AlInGa2P3Sb (space group Pm) was studied in r2SCAN-L (remark: doubtful: it includes the strain energy of another functional's geometry), where its formation energy referenced to the R3m phases of In2Ga2P3Sb and Al2Ga2P3Sb equals -3.432 meV atom⁻¹.
Al3InGa4P6Sb2 (space group Pm) was studied in PBEsol, where its formation energy referenced to the R3m phases of In2Ga2P3Sb and Al2Ga2P3Sb equals 1.321 meV atom⁻¹.